At the DD-PBE0 level, N on O's site in amorphous InGaZnO4 of low density (5.24 g/cm³) (at an O site originally bonded to Ga at 1.82 Å, Ga at 1.89 Å, Zn at 2.03 Å) (remark: a learned potential made the glass; not checked against measurements, and a related check on crystals missed; one site in one model) shows an O-vacancy filling reaction energy vs. ½N2 (q_empty = 0, q_filled = -1, EF at CBM, favorable below zero) of -0.89 eV and an O-vacancy filling reaction energy vs. ½N2 (q_empty = +2, q_filled = -1, EF at CBM, favorable below zero) of -1.32 eV.